Calculated properties

Q: What does r2SCAN+rVV10 give for the reaction SiH4(g) → SiH3* + H* (dissociative adsorption; SiH3 goes to the Si atom and H to the Ge atom) at the two atoms of one dimer (bare Si and bare Ge) on clean, fully strained Si0.5Ge0.5(001)-2×1, lattice-matched in plane to Si (strain −2.0%) (2.36 nm² supercell) (remark: one random arrangement of the alloy)?
A: The ΔZPE‡ (transition state minus adsorbed state) is -0.03 eV, the change in the transition-state energy on including ZPE, versus separated reactants is 0.00 eV, the ZPE correction to the adsorption energy of the unreacted adsorbed state is 0.03 eV and the ΔZPE of reaction (separated reactants → product) is 0.04 eV.

Q: What does HSE06 on r2SCAN geometries give for an In atom (with a share of the trapped electrons; neighbours O at 2.08, 2.35, 2.35 and 2.48 Å; nearest metal In at 2.87 Å; 2.06 Å from the defect) at an O vacancy holding one H (charge -1; as H on metal; the missing O was bonded to 3 In; nearest metals In at 2.1 Å, In at 2.1 Å, In at 2.2 Å, Ga at 3.3 Å and In at 3.3 Å) in amorphous In-Ga-Zn oxide (In:Ga:Zn = 2:1:2) (remark: such values missed their lab check, which had only other elements; a learned potential made the glass; metals trap two of the electrons, and in HSE06 such forms are almost never as stable as charge +1)?
A: The ¹¹⁵In quadrupole coupling C_Q (eQV_zz/h) is -416 MHz and the quadrupolar asymmetry parameter ηQ is 0.30.

Q: What does HSE give for the nickel-aluminum pair (Ni(i)–Al(Si)) in diamond cubic Si [Fd-3m, cubic] (charge 0, spin 1/2, about Cs symmetry, nucleus: Ni with 5 Si at 2.31 to 2.38 Å and 1 Al at 2.36 Å, part of the defect and with the most spin) (remark: transition-metal guests' couplings missed their lab check; much of the isotropic part may be the PAW potential's error; the orbital term is left out, and may be large)?
A: The nickel-61 hyperfine coupling tensor eigenvalue closest to zero is 10.7 MHz, the intermediate-magnitude principal value of the ⁶¹Ni hyperfine tensor is 12.9 MHz, the ⁶¹Ni A-tensor principal value of greatest magnitude is 153 MHz and the core spin-polarization part of the ⁶¹Ni Fermi contact interaction is 47.3 MHz.

Q: What does HSE give for interstitial W in 2H-MoS2 [P63/mmc] (remark: a lower state may be missing; spin-orbit coupling matters here, and is left out; less sure for a partly filled d or f shell; this method missed its lab check)?
A: The ε(3+/2+) − Ev is 0.39 eV and the Ec − ε(3+/2+) is 1.06 eV.

Task: estimate the RPBE ΔSCF on r2SCAN+rVV10 geometries result for a surface Ir atom (bonded to 9 Ir, and to Cl of the adsorbate; level with the adsorbate-free surface's top heavy atom; one of 3 alike) beside the adsorbed product of the step AlCl3 → AlCl2* + Cl* on clean (111) surface of iridium (adsorbate coverage of 0.98 per nm²) (remark: its lab check passed, but had no case like this; the product may have lower forms).
Answer: EB(Ir 4f7/2) (EF = 0, calibrated to one experimental line) 60.43 eV and Ir 4f7/2 chemical shift referenced to the substrate's own Ir 4f7/2 line -0.38 eV

Q: What does ωB97M-V//ωB97X-D3(BJ) give for the gas-phase dissociative ionization e⁻ + HfEt(NMe2)2 → HfEt(NMe2)⁺ (rearranged) + NMe2 + 2 e⁻ (remark: not checked against measurements)?
A: The thermodynamic threshold (T = 0 K) is 9.68 eV.

Q: What does r²SCAN give for an O atom (bonded to 1 In, 1 Ga and 1 Zn; 2.91 Å from the defect) at interstitial H (charge -1; as H on metal; nearest metals Ga at 1.6 Å, Zn at 1.7 Å, In at 3.3 Å, Ga at 3.4 Å and In at 3.4 Å) in amorphous InGaZnO4 with a low mass density of 5.24 g cm⁻³ (remark: such values missed their lab check; a learned potential made the glass; usually not the lowest form at this charge)?
A: The C_Q(¹⁷O) is 4.10 MHz and the quadrupolar asymmetry parameter ηQ is 0.18.

Task: estimate the r2SCAN-D4//ωB97X-D3(BJ) result for the gas-phase MoOF4·Si(NH2)4 reactant adduct prior to conversion into Mo(NHSi(NH2)3)(OH)F4 (singlet; second reactant: a molecular model of an amino group; surface modeled: silicon nitride) (remark: not checked against measurements).
Answer: enthalpy change from the free reactants at 298 K -68.4 kJ mol⁻¹

Q: What does r²SCAN give for a Ga dangling bond (backed by three N) near the interface of SiO2 on the polar faces of GaN (0.7 Å into the GaN from interface 1, the Ga face, (0001), of GaN against SiO2, total charge 0, reaction: among the atoms of Ga• + HCl, a step that breaks O-H and forms Ga-Cl) (remark: one path at one site in one model; the products have a lower arrangement; not checked against measurements)?
A: The total-energy change from initial to final state is 0.89 eV.

Task: estimate the ωB97M-V/SMD//B3LYP-D4 with no outer waters result for the aqueous conversion of [Sn(C2O4)(H2O)2] (distorted seesaw, singlet, ligand bound by 2 carboxyl O) to [Sn(C2O4)(H2O)] (trigonal pyramidal, singlet, ligand bound by 2 carboxyl O) (balanced by liquid water; ligand, in any protonation state: oxalate) (remark: not checked against measurements).
Answer: ΔG°(25 °C) 4.3 kJ mol⁻¹

Task: estimate the r2SCAN on HSE06 geometries result for the oxygen-fluorine pair (O(i)–F(C)) in 4H-SiC (4H polytype, charge 0, spin 1/2, on the quasi-cubic site of C, about Cs symmetry, nucleus: Si with 4 C at 1.87 to 1.90 Å, 3.06 Å from the atom with the most spin) (remark: probably depends on the cell's size).
Answer: local spin population from Voronoi analysis 0.027 electrons

Task: estimate the PBEsol on r2SCAN+rVV10 geometries result for H in place of O at the 180° domain wall on (21-30) in wurtzite ZnO (an IDB* with a kink every 2½ cells, whose step moves those kinks, charge +1, one defect per 89 Å² of wall) (remark: not checked against measurements; uncorrected for its images' field, which can attract the wall).
Answer: defect binding energy at the domain wall, where positive values favour binding 0.241 eV and defect energy offset between the two domains, magnitude 0.002 eV